t-HfO2 by DFT-r2SCAN => relative energy vs. the P21/c polymorph 48.00 meV per atom
SnPbSSe (R3m) by PET-MAD-S 1.6 (machine-learned potential) => atomic volume 27.1 Å3/atom